First-principles data

compound; case; functional; remark; result
nitrogen substituting for oxygen in amorphous InGaZnO4; O site with Ga–O = 1.92 Å and Zn–O = 1.94, 1.99, 2.06 Å before defect formation; DFT-HSE06; "a learned potential made the glass; not checked against measurements, and a related check on crystals missed; a single hole may be bound too weakly; one site in one model"; "(0/1+) defect level below the bottom of the conduction band 1.03 eV; (1-/0) defect level below the bottom of the conduction band 1.38 eV; (0/1+) defect level above the top of the valence band 1.45 eV; (1-/0) defect level above the top of the valence band 1.09 eV"
α-quartz silicon dioxide; F_O–F_O, charge 0, atom: Si with 1 F at 1.60 Å, 2 O at 1.62 to 1.63 Å and 1 Si at 2.33 Å, 1.1 Å from the defect; HSE06 ΔSCF on r2SCAN geometries; "such values missed their lab check; the frozen core may make Si's shifts 10 to 20% too large"; Si 2p core-level shift relative to the perfect crystal -0.45 eV